First-principles data

Q: What does DFT-HSE06 give for the Ge 3d5/2 core level of zinc-blende SnGe?
A: The binding energy from the Fermi level is 28.76 eV.